Task: estimate the PBE result for a neutral O interstitial in ScBAs2 [Cm] (36-atom cell).
Answer: electronic density of states near the Fermi level (within about 0.4 eV) 0.249 states/eV per atom

Task: estimate the PBE+D3(BJ) result for a nanosheet of TaMoAs2I2 [Cm] (layer number N = 1) (remark: doubtful).
Answer: electronic density of states near the Fermi level (within about 0.2 eV) 0.396 states/eV per atom

Task: estimate the LDA result for Mn2NiAu(110) surface [P4/mmm] (d_slab = 6.3 Å).
Answer: E_surf 2.15 J/m²

Q: What does PET-OMat-S (machine-learned potential) give for Si5Ge3 [P-43m]?
A: The atomic volume is 21.5 Å3/atom.

Q: What does revPBE give for the (11-20) surface of Sn2Si3C4Ge [P3m1] (3.4 Å film)?
A: The calculated band gap Eg is 0.87 eV.

Task: estimate the PBEsol result for Fe2Ni(100) surface [C2/m] (d_slab = 12.3 Å).
Answer: electronic density of states near the Fermi level (within about 0.2 eV) 0.962 states/eV per atom, spin polarization around the Fermi energy -33.29 % and maximum spin magnetic moment on a single atom 2.764 μ_B

Task: estimate the PBEsol result for GeSiN2O(100) surface [P2_1] (d_slab = 19.2 Å).
Answer: ionisation energy 6.85 eV

Q: What does r²SCAN give for Ru2GeSi(001) surface [P2_1] (d_slab = 9.7 Å) (remark: doubtful: it includes the strain energy of another functional's geometry)?
A: The E_surf is 2.32 J/m².

Q: What does r²SCAN give for the point defect N_O (site 4 of 5) in LaP3O9 [C222_1] (1 out of 18) (remark: doubtful: differences from other cells or methods may come from unequal k-meshes, smearings or other settings)?
A: The maximum spin magnetic moment on a single atom is 0.576 μ_B.

Task: estimate the PBEsol result for Ta2NbC3(001) surface [I4/mmm] (d_slab = 6.7 Å).
Answer: mean distance to the closest neighbouring atom 2.152 Å, vertical distance between the film's topmost and bottommost nuclei 4.631 Å and min. internuclear distance 2.073 Å

Q: What does LDA give for B2 MnRh(110) surface (d_slab = 4.2 Å)?
A: The electron work function is 5.01 eV.

Task: estimate the PBE+D3(BJ) result for HfSnS4 [C2/m].
Answer: atomic volume 22.3 Å3/atom